Calculated properties

PBEsol run on BiP (11-20) (space group No. 160), 10.2 Å thin film finished: electron affinity χ = 4.28 eV
AM05 run on KFe2As2 (space group I4/mmm), (101) surface, 7.1 Å film finished: work function = 3.63 eV
MACE-MPA-0 (machine-learned potential) run on HfSnGe2O8 (space group No. 82), neutral hydrogen in an interstitial position, 24-atom cell, chemical potentials of the pure elements finished: formation energy = 0.18 eV
PBE run on YLuSe2F2 (space group No. 166) finished: elastic-constant Debye temperature T_D = 271.8 K
PBE+D3(BJ) run on SbVC2 (space group R3m), sheet, 2 layers finished: calculated E_g = 0.24 eV
HSE06@PBE run on scheelite-type HfGeO4 finished: calculated minimum direct band gap = 6.272 eV
PBE+D3(BJ) run on Hf2SnPtS8 (space group No. 10), arsenic at the sulfur position (site 1 of 4), As doping level: 6.25% finished: unit-cell parameter a = 6.250 Å, cell length b = 3.613 Å, length of lattice vector c = 10.91 Å, doped-site bond distance d_avg, averaged over the 3 nearest neighbours = 2.695 Å, relative change in volume per atom = -2.152 %
HSE06 run on SrZrO2 (11-20) (space group No. 160), 5.5 Å thin film finished: ionization energy = 2.72 eV